Simulation summary

Compound	Symmetry	Theory	Result
AgCr$_{2}$Te$_{4}$	Fd-3m	r2SCAN+rVV10	interband ε$_{2}$ at 3 eV 10; interband ε$_{2}$ at 5 eV 6.3
ordered ScIn$_{1.5}$Al$_{0.5}$	Cmmm	r²SCAN	interband ε$_{2}$ at 3 eV 14; interband ε$_{2}$ at 5 eV 11
Mg$_{5}$PtAg$_{4}$	P4/mmm	r²SCAN	interband ε$_{2}$ at 3 eV 4.6; interband ε$_{2}$ at 5 eV 2.8
Mg8Au3Bi2	Cmmm	r²SCAN	interband ε$_{2}$ at 0.5 eV 30; interband ε$_{2}$ at 0.75 eV 30; interband ε$_{2}$ at 1 eV 34; interband ε$_{2}$ at 1.25 eV 31; interband ε$_{2}$ at 1.5 eV 21; interband ε$_{2}$ at 2 eV 20
CaMg2Au4	Immm	r²SCAN	interband ε$_{2}$ at 3 eV 5.7; interband ε$_{2}$ at 5 eV 4.4
Sc$_{3}$Ni$_{4}$Sn$_{2}$	P-3m1	r²SCAN	interband ε$_{2}$ at 3 eV 15; interband ε$_{2}$ at 5 eV 10
Sc$_{2}$Au$_{2}$Zn$_{15}$	R-3m	r²SCAN	interband ε$_{2}$ at 3 eV 22; interband ε$_{2}$ at 5 eV 5.3
Sc$_{8}$CP$_{3}$Te$_{3}$	R-3m	r²SCAN	interband ε$_{2}$ at 0.5 eV 15; interband ε$_{2}$ at 0.75 eV 5.0; interband ε$_{2}$ at 1 eV 8.4; interband ε$_{2}$ at 1.25 eV 6.9; interband ε$_{2}$ at 1.5 eV 4.7; interband ε$_{2}$ at 2 eV 6.1
La$_{3}$Au$_{2}$Zn$_{2}$Ge$_{4}$	Immm	r²SCAN	interband ε$_{2}$ at 3 eV 16; interband ε$_{2}$ at 5 eV 8.6
nickel germanide (NiGe)	P4/nmm	r²SCAN	interband ε$_{2}$ at 3 eV 17; interband ε$_{2}$ at 5 eV 13
Y$_{3}$Te$_{2}$Se$_{2}$	C2/m	r2SCAN+rVV10	interband ε$_{2}$ at 3 eV 6.0; interband ε$_{2}$ at 5 eV 7.6
GeNb$_{4}$Se$_{8}$	P6$_{3}$/mmc	r²SCAN	interband ε$_{2}$ at 0.5 eV 17; interband ε$_{2}$ at 0.75 eV 5.1; interband ε$_{2}$ at 1 eV 1.1; interband ε$_{2}$ at 1.25 eV 1.3; interband ε$_{2}$ at 1.5 eV 1.4; interband ε$_{2}$ at 2 eV 6.9